Simulation summary

* tetragonal Mg2LiGaS4 (I-42m, No. 121): DFT-PBEsol volume per atom 21.2 Å³/atom
* monoclinic TiTaCu2 (P2/m, No. 10): DFT-r2SCAN volume per atom 14.7 Å³/atom